wurtzite zinc monoxide (-1% [1-100] uniaxial strain) was studied in HSE, where its calculated E_g^dir equals 2.342 eV. When unstrained ZnO (wurtzite, P63mc) is measured, the band gap is 3.37 eV (bulk).

Within DD-r2SCANH+SOC, YGe2TaO8 [I-4m2] (on the lattice of ScGe2TaO8) is found to have a calculated E_g^dir of 6.731 eV.